Calculated properties

With LC-ωPBE-D3(BJ)/SMD//B3LYP-D4, we obtain for attack by H2O2, with retention of its O–O bond, that ruptures the Sc–O bond of a Sc(OH)2(H2O)-OSc(OH)2(H2O) cluster representing Sc2O3 in aqueous medium (extra explicit H2O: 3, etchant: 1 mol/L, path: alternative to lowest found, mechanism: metal binds incoming group first) (remark: this method missed its lab check; the metal has fewer neighbors than in many solids, so may react far more easily than its film; the metal may hold too few waters; ωB97M-V's barriers on metals are below measured ones; forms with a further bridge, which can be much lower, were left out) a Δ‡G at 25 °C (greatest increase from the reactants or any preceding local minimum) of 58.3 kJ/mol.

Calculations on the aqueous cleavage of the Si-O bond of SiH3-OSiH3 (a cluster model of hydrogen silsesquioxane) by HF with H3O⁺ (3 further explicit waters, etchant at 1 mol/L, its parts already together, associative path) with PBE0-D3(BJ)/SMD//B3LYP-D4 (remark: this method missed its lab check) yield a Δ‡G at 25 °C (greatest increase from the reactants or any preceding local minimum) of 55.3 kJ/mol and a per-bond log10 TST rate (rate in s⁻¹) for 1 M preassociated etchant at T = 25 °C of 3.1.

With ωB97M-V/C-PCM//B3LYP-D4, we obtain for the Si–Ge bond-breaking step for Si(OSiH3)2(GeH3)-GeH3 + HF2⁻ in aqueous solution (cluster model of the SiGe underlying the native oxide) (3 added explicit waters, c(etchant) = 1 mol/L, along the associative path) (remark: this method missed its lab check; ωB97M-V's barriers for Ge and SiGe are far above those from measured etch rates) a Δ‡G at 25 °C (greatest increase from the reactants or any preceding local minimum) of 53.0 kJ/mol and a log10(k_Eyring/s⁻¹) per bond at 25 °C with 1 mol/L etchant of 3.5.

With PBE0-D3(BJ)/SMD//B3LYP-D4, we obtain for the aqueous Si(OH)F2-OSiH3 + HF reaction (Si–O cleavage, SiO2 cluster model) (3 added explicit waters, c(etchant) = 1 mol/L, associative path instead of the lowest path located) (remark: this method missed its lab check) a Δ‡G at 25 °C (greatest increase from the reactants or any preceding local minimum) of 38.0 kJ/mol.